Computed values

According to r²SCAN+rVV10, MgSc2HfSe6 in R3 (no spin) has a calculated energy band gap of 1.3 eV.